Crystal	System	Method	Remark	Result
amorphous Ga-Zn oxide (Ga:Zn = 1:1)	Ga atom (bonded to 4 O at 1.82 to 1.89 Å), defect-free, quenched sample 8	HSE06 on r2SCAN geometries	such values missed their lab check; a learned potential made the glass	⁷¹Ga quadrupolar coupling constant C_Q 19.2 MHz
a-Ga-Zn-O (cation ratio Ga:Zn = 2:1)	Ga atom (bonded to 5 O at 1.86 to 2.10 Å), pristine, quenched model 3	HSE06 on r2SCAN geometries	such values missed their lab check; a learned potential made the glass	⁷¹Ga quadrupolar coupling constant C_Q 18.0 MHz
amorphous In-Ga oxide (In:Ga = 1:5)	Ga atom (bonded to 4 O; 2.68 Å from the defect) at interstitial H (charge -1; as a hydroxyl; nearest metals Ga at 2.4 Å, Ga at 2.6 Å, Ga at 2.7 Å, Ga at 2.7 Å and Ga at 2.8 Å)	r2SCAN	such values missed their lab check; a learned potential made the glass; metals trap two of the electrons, and in HSE06 such forms are almost never as stable as charge +1	⁷¹Ga quadrupolar coupling constant C_Q 18.1 MHz; asymmetry η_Q of the quadrupole coupling tensor 0.68
a-Ga-Zn-O (cation ratio Ga:Zn = 5:1)	Ga atom (bonded to 6 O; 3.33 Å from the defect) at an O vacancy holding two H (charge 0; as two H on metals; the missing O was bonded to 3 Ga; nearest metals Ga at 1.7 Å, Ga at 1.9 Å, Ga at 2.0 Å, Ga at 3.2 Å and Zn at 3.2 Å)	LAK on r2SCAN geometries	such values missed their lab check; a learned potential made the glass; includes a lasting rearrangement of the glass	⁷¹Ga quadrupolar coupling constant C_Q 22.5 MHz